First-principles data

| Crystal | Case | Method | Remark | Hirshfeld moment of Sn [μB] | Net spin moment [μB] |
|---|---|---|---|---|---|
| Sn adatom on free-standing 1L 1H-MoS$_2$ with one V_Mo point defect | at the lowest-energy site | r2SCAN+rVV10 | the spin state depends on the k-mesh | 0.07 | 2 |
| single Sn atom on S-deficient freestanding monolayer 1T-SnS$_2$, with a closest pair of S atoms removed from the top and bottom surfaces | at the lowest-energy site | r2SCAN+rVV10 | - | 0.00 | 0 |